Computed values

[DFT-PBEsol] Mo1 Nb2 O8 Zr1 in No. 25: E_form = -2.52 eV atom⁻¹
[PW91] MnFePd2 in Pmmm (remark: not the ground state; doubtful: it includes the strain energy of another functional's geometry): E_form = -0.14 eV atom⁻¹
[BLYP] Ag1 Al1 Au4 in No. 187: E_form = -0.15 eV atom⁻¹
[DFT-r2SCAN] cubic perovskite BaGeO3 in Pm-3m, started as C2/m: E_form = -2.36 eV atom⁻¹
[SevenNet-l3i5 (machine-learned potential)] VPtSi in F-43m: E_form = -0.46 eV atom⁻¹
[DFT-PBE] Bi1 O6 Sr2 Ta1 in No. 87 (remark: doubtful: it includes the strain energy of another functional's geometry): E_form = -2.52 eV atom⁻¹
[MACE-MPA-0 (machine-learned potential)] Cs1 H2 O4 Sb1 in No. 4: E_form = -1.45 eV atom⁻¹
[DFT-PBEsol] Heusler Ni2CuSn: E_form = -0.17 eV atom⁻¹
[MS2] Ge1 S2 Sn1 in No. 123 (remark: doubtful: it includes the strain energy of another functional's geometry): E_form = -0.26 eV atom⁻¹
[SevenNet-0 (machine-learned potential)] O6 Pb1 Sr2 Ti1 in No. 123: E_form = -2.38 eV atom⁻¹
[DFT-PBEsol] Bi1 Lu1 Sb1 in No. 5: E_form = -0.56 eV atom⁻¹
[DFT-r2SCAN] Mo1 W1 in No. 166 (remark: doubtful: it includes the strain energy of another functional's geometry): E_form = 0.44 eV atom⁻¹